K4Ba4Hg4Bi3Sb [P-43m] by DFT (PBEsol) → electron band mass 0.17 m0
monoclinic InSc₂YN₄ [P2/m] by WC → electron band mass 0.28 m0